Compound  Symmetry  Case  Method  Remark  Result
GaRh$_2$Hf  I4/mmm  neutral Ga-site vacancy (V$_{\mathrm{Ga}}$), 32 atoms per supercell  GGA-PBEsol  -  DOS near E$_F$ (about ±0.4 eV) 0.346 states/eV per atom
Cd$_3$Se$_2$Te  Cc  (010)-oriented surface, film 3.8 angstroms in thickness  HISS  -  ionization energy 6.3 eV
MoO$_2$ (molybdenum dioxide)  R3m  Se atom occupying an O lattice site (Se$_{\mathrm{O}}$) (site 1 of 2), substituted fraction x = 1/24  HSE06+D3(BJ)  doubtful: it includes the strain energy of another functional's geometry  substitution energy 2.4 eV
Nb$_2$ZrCN$_2$  P-3m1  -  DFT-LDA  -  DOS near E$_F$ (about ±0.2 eV) 0.406 states/eV per atom
Sn$_3$Co$_2$RuSc$_3$  P-62m  -  PET-OMat-S (machine-learned potential)  -  softest optical mode frequency at q = 0 (negative if unstable) 72.57 cm^-1
ordered K0.75Rb0.25LiTe  No. 107  -  HSE06 hybrid DFT  -  calculated electronic band gap 3.2 eV
In$_4$S$_3$Se$_3$  Cm  neutral In-site vacancy (V$_{\mathrm{In}}$) (site 3 of 4), 30 atoms per supercell  HSE06 hybrid DFT  -  calculated widest gap in the density of states around E$_F$ 1.310 eV; calculated gap between the highest occupied and lowest unoccupied levels 1.310 eV; M$_{tot}$ per cell 1 μ_B; maximum atom-resolved spin moment 0.385 μ_B
AgRbH$_2$Br$_4$  I222  (010)-oriented surface, film 12.1 angstroms in thickness  r2SCAN meta-GGA  -  calculated lowest direct band-gap energy E$_{dir}$ 3.567 eV
ScInAl2N4  P3m1  (11-20) surface, 6.6 Å film  r2SCAN meta-GGA  -  ionization energy 5.0 eV
Rh$_6$PrLaB$_4$  P6/mmm  -  GGA-PBEsol  -  DOS near E$_F$ (about ±0.4 eV) 0.969 states/eV per atom; spin polarisation of the electronic states near the Fermi level 57.04 %; maximum atom-resolved spin moment 1.808 μ_B; excess enthalpy over a mechanical mixture of P6/mmm PrRh$_3$B$_2$ and P6/mmm LaRh$_3$B$_2$ 6.227 meV/atom
ZnPdMgBa  R3m  neutral Pd interstitial (Pd$_{\mathrm{i}}$), 32-atom supercell, elemental reference states  r2SCAN meta-GGA  -  E$_f$ -0.1 eV
Te$_2$As$_2$S  R-3m  -  HSE06+D3  -  a-axis lattice constant 3.871 Å; c lattice constant 28.90 Å; ρ 5.807 g/cm^3; mean nearest-neighbour (NN) spacing 2.733 Å; mean interlayer d-spacing 9.634 Å
Ge$_2$CSn$_3$Si$_2$  Cm  -  GGA-PBEsol  -  mean atomic volume 22 A^3/atom
Zn$_2$BeS$_3$  Imm2  -  GGA-PBEsol  -  softest optical mode frequency at q = 0 (negative if unstable) 91.40 cm^-1
Sn$_4$SbAs$_2$  I-42m  (101)-oriented surface, film 10.5 angstroms in thickness  r2SCAN+D3(BJ)  -  surface energy per unit area 0.6 J m-2
KHI2  I4/mcm  -  GGA-PBEsol  -  hole eff. mass (directional harmonic avg.) 0.694 m0; G$_H$ 5.81 GPa; E$_{VRH}$ 14.85 GPa; second-order elastic constant C$_{11}$ 22.94 GPa; second-order elastic constant C$_{12}$ 11.95 GPa